DFT results

## α-quartz SiO2 in P3_221, complex formed by a H interstitial and a substitutional N impurity at the O site, charge 0, atom: N with 1 H at 1.02 Å and 2 Si at 1.69 to 1.70 Å, part of the defect
HSE06 ΔSCF on r2SCAN geometries results
remark: such values missed their lab check
N 1s BE shift referenced to the nitrogen-on-oxygen defect with charge -1: 3.73 eV

## NH2- and NH-covered beta-phase Si3N4(0001) (6.0 and 6.0 per nm², respectively), N atom (in C10H24MoN3; bonded to C and Mo; one of 2 alike) of the adsorbed product of the step N-H* + Mo(NtBu)2(NMe2)2 → N-Mo(NtBu)2(NMe2)* + HNMe2, areal coverage of 0.67 per square nanometer
HSE06 ΔSCF on r2SCAN+rVV10 geometries results
remark: not checked against measurements; the product may have lower forms
core-level N 1s binding-energy shift (relative to N bonded to C and Mo in gaseous Mo(NtBu)2(NMe2)2): -0.79 eV

## clean Ru(0001), N atom (in C2H6N; bonded to 2 C, and to 2 Ru of the surface) of reacted Sn(NMe2)4 (split into C6H18N3Sn (on Ru) and C2H6N (on Ru)), areal coverage of 0.99 per square nanometer
PBEsol ΔSCF on r2SCAN+rVV10 geometries results
remark: not checked against measurements; other products may be lower
work-function-corrected N 1s binding energy shift (adsorbate-free surface Φ added) from N bonded to 2 C and Sn in tetrakis(dimethylamido)tin(IV) vapour: 0.29 eV

## monoclinic HfO2 in P21/c, N on O's site next to S on O's site, charge -1, on the O site with 3 Hf at 2.04 to 2.14 Å and the O site with 4 Hf at 2.14 to 2.25 Å, atom: N with 4 Hf at 2.11 to 2.19 Å and 4 O at 2.55 to 2.71 Å, part of the defect
r2SCAN ΔSCF results
remark: such values missed their lab check
N 1s BE shift referenced to the nitrogen-on-oxygen defect with charge -1: 0.09 eV
initial-state term of ΔEB(N 1s) (reference: N on the O site, defect charge -1): 0.12 eV
final-state component of the N 1s CLS (vs. N_O with q = -1): -0.03 eV